First-principles data

zirconium vanadium antimonide (ZrVSb), (100) slab, about 8 Å thick (on the ordered crystal's own axes), with Bi for the outermost Sb by DFT (PBEsol) => magnetization M 0.08 μB/atom
Nb₂Mn₃Al intermetallic [No. 194], (101̄0) facet, 8.3 Å film by DFT (r2SCAN) (remark: doubtful) => magnetization M 0.63 μB/atom
Ru4FeGa5 [P4/mmm], (110) surface, 6.3 Å film by DFT (PBEsol) => magnetization M 0.18 μB/atom
ZrRuFeSn intermetallic [No. 216], (1 1 0) facet, 4.4 Å film by r2SCAN+rVV10 => magnetization M 0.46 μB/atom
RuCoCu intermetallic [No. 164], (101̄0) facet, 8.9 Å film by DFT (PBEsol) => magnetization M 0.60 μB/atom
MnFe₂Co₂ intermetallic [No. 2] by DFT (PBEsol) => magnetization M 2.08 μB/atom
TaNb₂Mn₃ intermetallic [No. 123], (1 1 0) facet, 8.6 Å film by hybrid DFT (HSE06) => magnetization M 0.50 μB/atom
Co4PdNi [P3m1], (11-20) surface, 3.8 Å film by DFT (r2SCAN) => magnetization M 1.51 μB/atom
MoMn₂Al intermetallic [No. 225], (1 1 0) facet, 6.2 Å film by DFT (PBEsol) => magnetization M 0.67 μB/atom
Fe2PtNi [I-4m2] by vdW-DF2 => magnetization M 1.64 μB/atom
lanthanum zinc nitride (La₃ZnN), (112̄0) slab, about 11 Å thick (on the ordered crystal's own axes), with Nd for the outermost La by DFT (PBEsol) => magnetization M 0.51 μB/atom
manganese telluride (Mn₅Te₆) [No. 148] by TM => magnetization M 1.62 μB/atom